Computed values

compound, case, method, remark, result
Si(111) slab with every first-layer Si singly terminated by H, "surface Si atom (bonded to H and 3 Si; 0.9 Å below the adsorbate-free surface's top heavy atom) beside reacted F2 (split into 2 × F (on Si)), adsorbate coverage of 0.87 per nm²", PBEsol ΔSCF on r²SCAN+rVV10 geometries, other products may be lower, "Si 2p3/2 core-level binding energy (CLBE, from the surface's pre-adsorption vacuum level, aligned to one measured peak) 104.16 eV; ΔBE(Si 2p3/2) vs. the substrate peak 0.04 eV"
bare C54-TiSi2(001), "Cl atom (bonded to Al, and to Ti of the surface) of intact adsorbed AlMe2Cl, coverage 0.64 per nm²", PBEsol ΔSCF on r²SCAN+rVV10 geometries, "its lab check passed, but had no case like this; the thin slab distorts; the surface is metastable, as it has a lower form; at best metastable, as a reacted form is lower", "Cl 2p3/2 BE (vs. EF, one-point calibration to experiment) 199.43 eV"